Calculated properties

Compound & System & Theory & Remark & Most stable charge state over the full E$_{F}$ range of the a-InGaZnO$_{4}$ bandgap [e] \\
\hline
Ga on Al's site near the interface of amorphous Al2O3 on amorphous InGaZnO4 & 2.0 Å into the amorphous Al2O3 from interface 2, at a site bonded to 4 O & HSE06 & one site in one model; shallow levels aren't counted & 0.00 \\
C on O's site with added F near the interface of amorphous SiO2 on amorphous InGaZnO4 (model 2) & 1.9 Å into the amorphous InGaZnO4 from interface 1 & HISS & one site in one model; shallow levels aren't counted; includes a wider rearrangement of the stack; its depth differs with its charge & 5 \\
defect complex of W_Ga and F near the interface of amorphous HfO$_{2}$ on amorphous InGaZnO$_{4}$ & 6.1 angstroms inside the InGaZnO$_{4}$ (amorphous) from interface 1 & HSE06 & one site in one model; shallow levels aren't counted; includes a wider rearrangement of the stack & 2 \\